Calculated properties

| Compound | System | Functional | ΔE_f [eV] |
|---|---|---|---|
| tetragonal WSi₂ | neutral point defect V_{Si}, 27-atom simulation cell, W-rich chemical potentials | MACE-MPA-0 (machine-learned potential) | 1.38 |